Crystal; Space group; Method; Result
CaAgAsO₄; Cmcm, #63; r2SCAN; "Bader partial charge averaged over Ag sites 0.66 e; Bader partial charge averaged over Ca sites 1.65 e; Bader partial charge averaged over As sites 2.81 e; Bader partial charge averaged over O sites -1.28 e"
SrTiTaIr₂; I-4m2, #119; r2SCAN; "Bader partial charge averaged over Sr sites 1.35 e; Bader partial charge averaged over Ti sites 1.40 e; Bader partial charge averaged over Ta sites 1.18 e; Bader partial charge averaged over Ir sites -1.97 e"
Hf₄Co₂Zn₅; P2/m, #10; r2SCAN; "Bader partial charge averaged over Hf sites 1.37 e; Bader partial charge averaged over Co sites -1.35 e; Bader partial charge averaged over Zn sites -0.56 e"
RbSn₄S₈; C2/m, #12; r²SCAN+rVV10; "Bader partial charge averaged over Rb sites 0.87 e; Bader partial charge averaged over Sn sites 1.62 e; Bader partial charge averaged over S sites -0.92 e"
KTlSr₂Cl₆; R3, #146; r²SCAN+rVV10; "Bader partial charge averaged over K sites 0.87 e; Bader partial charge averaged over Tl sites 0.76 e; Bader partial charge averaged over Sr sites 1.63 e; Bader partial charge averaged over Cl sites -0.81 e"
Ba₂NiAu; Amm2, #38; r2SCAN; "Bader partial charge averaged over Ba sites 1.10 e; Bader partial charge averaged over Ni sites -0.87 e; Bader partial charge averaged over Au sites -1.34 e"
Nb₃Rh; Fm-3m, #225; r2SCAN; "Bader partial charge averaged over Nb sites 0.49 e; Bader partial charge averaged over Rh sites -1.46 e"
perovskite calcium metaplumbate; -; r2SCAN; "Bader partial charge averaged over Ca sites 1.61 e; Bader partial charge averaged over Pb sites 2.12 e; Bader partial charge averaged over O sites -1.24 e"
C₁₄H₂₂N₂NiO₄S₄; P-1, #2; r²SCAN+rVV10; "Bader partial charge averaged over N sites -1.12 e; Bader partial charge averaged over H sites 0.12 e; Bader partial charge averaged over Ni sites 0.54 e; Bader partial charge averaged over C sites 0.32 e; Bader partial charge averaged over O sites -1.20 e; Bader partial charge averaged over S sites -0.15 e"
C₁₁H₁₂CuMoN₂O₉P₂; P-1, #2; r²SCAN+rVV10; Bader partial charge averaged over O sites -1.32 e
Cs₃KTc₂O₈; C2/m, #12; r2SCAN; "Bader partial charge averaged over Cs sites 0.88 e; Bader partial charge averaged over K sites 0.87 e; Bader partial charge averaged over Tc sites 2.34 e; Bader partial charge averaged over O sites -1.02 e"
Fr₂Tl₃Br₅; C2/m, #12; r²SCAN+rVV10; "Bader partial charge averaged over Fr sites 0.85 e; Bader partial charge averaged over Tl sites 0.66 e; Bader partial charge averaged over Br sites -0.73 e"
Ta₆Mo; C2/m, #12; r2SCAN; "Bader partial charge averaged over Ta sites 0.11 e; Bader partial charge averaged over Mo sites -0.64 e"
H₂I₃; Fdd2, #43; r²SCAN+rVV10; "Bader partial charge averaged over H sites -0.01 e; Bader partial charge averaged over I sites 0.00 e"
Mg2HfTa3N6; C2/m; r2SCAN; "Bader partial charge averaged over Mg sites 1.73 e; Bader partial charge averaged over Hf sites 2.23 e; Bader partial charge averaged over Ta sites 2.04 e; Bader partial charge averaged over N sites -1.97 e"
Rb3NaZn2F9; P-3m1; r2SCAN; "Bader partial charge averaged over Rb sites 0.90 e; Bader partial charge averaged over Na sites 0.90 e; Bader partial charge averaged over Zn sites 1.62 e; Bader partial charge averaged over F sites -0.76 e"
RaAg6Cl8; R-3; r²SCAN+rVV10; "Bader partial charge averaged over Ag sites 0.58 e; Bader partial charge averaged over Ra sites 1.66 e; Bader partial charge averaged over Cl sites -0.64 e"
RbAg₂VS₄; Ama2, #40; r²SCAN+rVV10; "Bader partial charge averaged over Rb sites 0.87 e; Bader partial charge averaged over Ag sites 0.39 e; Bader partial charge averaged over V sites 1.56 e; Bader partial charge averaged over S sites -0.80 e"
Zr₃Fe₈Ir; R3m, #160; r2SCAN; "Bader partial charge averaged over Zr sites 1.45 e; Bader partial charge averaged over Fe sites -0.38 e; Bader partial charge averaged over Ir sites -1.34 e"
C₃H₇N₉O; P2₁/c, #14; r²SCAN+rVV10; "Bader partial charge averaged over C sites 1.34 e; Bader partial charge averaged over H sites 0.50 e; Bader partial charge averaged over O sites -1.14 e; Bader partial charge averaged over N sites -0.71 e"
Y3Co2; Cmmm; r2SCAN; "Bader partial charge averaged over Y sites 0.99 e; Bader partial charge averaged over Co sites -1.49 e"
C₂H₇I₃N₂O₂; P2₁/c, #14; r²SCAN+rVV10; "Bader partial charge averaged over C sites 1.52 e; Bader partial charge averaged over H sites 0.39 e; Bader partial charge averaged over O sites -1.24 e; Bader partial charge averaged over N sites -1.27 e; Bader partial charge averaged over I sites -0.25 e"
sodium aluminum tetrafluoride (NaAlF₄); P2₁/c, #14; r2SCAN; "Bader partial charge averaged over Na sites 0.91 e; Bader partial charge averaged over Al sites 2.64 e; Bader partial charge averaged over F sites -0.89 e"
Tl3Ce3HfS8; R-3m; r²SCAN+rVV10; "Bader partial charge averaged over Tl sites 0.63 e; Bader partial charge averaged over Ce sites 1.86 e; Bader partial charge averaged over Hf sites 2.26 e; Bader partial charge averaged over S sites -1.22 e"